According to PBE, A15 SnNb3 [Pm-3n, #223] has a DOS within ~0.2 eV of E_F of 1.473 states/eV per atom.
At the PBE level, cubic ReO3 (at 20 gigapascals) (remark: doubtful) shows a DOS within ~0.2 eV of E_F of 0.199 states/eV per atom.
At the LAK level, SnCd2SSe2 [I4mm, #107] (remark: doubtful) shows a DOS within ~0.2 eV of E_F of 0.107 states/eV per atom.
At the PBEsol level, Zr2Ag intermetallic [I4/mmm, #139] shows a DOS within ~0.2 eV of E_F of 0.655 states/eV per atom, a Drude ħω_p (rms average over x, y and z) of 4.191 eV, a Drude plasma frequency for light polarized in the basal plane of 4.004 eV, an unscreened plasma frequency along c of 4.542 eV, an orientation-averaged ρλ product of 13.78 10⁻¹⁶ Ω m² and a ρλ figure of merit for basal-plane transport of 14.66 10⁻¹⁶ Ω m².
According to PBEsol, D022 Al3Hf [I4/mmm, #139] has a DOS within ~0.2 eV of E_F of 0.318 states/eV per atom, an average band velocity magnitude at E_F of 6.434 10⁵ m/s, a Drude ħω_p (rms average over x, y and z) of 4.817 eV, a Drude plasma frequency for light polarized in the basal plane of 4.920 eV, an unscreened plasma frequency along c of 4.604 eV and an orientation-averaged ρλ product of 15.20 10⁻¹⁶ Ω m².
At the rev-vdW-DF2 level, niobium indium carbide (Nb2InC) [P6_3/mmc, #194] (using the Nb2AlC cell parameters) shows a DOS within ~0.2 eV of E_F of 0.414 states/eV per atom.
At the PBEsol level, niobium carbide (NbC) [P-6m2, #187] shows a DOS within ~0.2 eV of E_F of 0.802 states/eV per atom, an average band velocity magnitude at E_F of 3.736 10⁵ m/s, a Drude ħω_p (rms average over x, y and z) of 5.500 eV, a Drude plasma frequency for light polarized in the basal plane of 5.641 eV, an unscreened plasma frequency along c of 5.205 eV and an orientation-averaged ρλ product of 6.977 10⁻¹⁶ Ω m².
According to r²SCAN, HfRhCoAl intermetallic [P4mm, #99] (using the TiRhCoAl cell parameters) has a DOS within ~0.2 eV of E_F of 0.507 states/eV per atom and an average band velocity magnitude at E_F of 3.677 10⁵ m/s.
At the PBE level, tin arsenide (SnAs) [Fm-3m, #225] (using the SnTe cell parameters) shows a DOS within ~0.2 eV of E_F of 0.633 states/eV per atom and an average band velocity magnitude at E_F of 9.481 10⁵ m/s.
At the PBE level, W3Ta intermetallic [P4_2/mmc, #131] shows a DOS within ~0.2 eV of E_F of 0.666 states/eV per atom.
At the PBEsol level, scandium nitride (ScN) [Fm-3m, #225] (using the TiN cell parameters) shows a DOS within ~0.2 eV of E_F of 0.048 states/eV per atom.
At the PBEsol level, B2 ScCu [Pm-3m, #221] shows a DOS within ~0.2 eV of E_F of 0.656 states/eV per atom, an average band velocity magnitude at E_F of 4.993 10⁵ m/s, a G_H of 45.07 GPa, an E_VRH of 117.7 GPa, an elastic stiffness coefficient c11 of 147.1 GPa and an elastic stiffness coefficient c12 of 78.02 GPa.
At the PBEsol level, PtAl4 intermetallic [I4/mmm, #139] shows a DOS within ~0.2 eV of E_F of 0.385 states/eV per atom, a G_H of 49.10 GPa, an E_VRH of 128.2 GPa, an elastic stiffness coefficient c11 of 161.7 GPa, an elastic stiffness coefficient c12 of 93.81 GPa and an elastic stiffness coefficient c13 of 66.89 GPa.
In experiments on Cu (Fm-3m), the shear modulus is 46 GPa (298 K, annealed), the Young's modulus is 117 GPa (hard temper), the C11 is 168.4 GPa (single crystal, 300 K, adiabatic) and the C12 is 121 GPa (fcc, single crystal, 298 K). According to PBEsol, fcc Cu has a DOS within ~0.2 eV of E_F of 0.296 states/eV per atom, an average band velocity magnitude at E_F of 10.99 10⁵ m/s, a G_H of 58.80 GPa, an E_VRH of 157.7 GPa, an elastic stiffness coefficient c11 of 205.4 GPa and an elastic stiffness coefficient c12 of 145.4 GPa.
At the PBE level, zirconium tantalum silicide (ZrTaSi2) [P4/mmm, #123] shows a DOS within ~0.2 eV of E_F of 0.522 states/eV per atom and an average band velocity magnitude at E_F of 4.615 10⁵ m/s.
At the LDA level, WHfCN [P3m1, #156] shows a DOS within ~0.2 eV of E_F of 0.360 states/eV per atom and an average band velocity magnitude at E_F of 3.687 10⁵ m/s.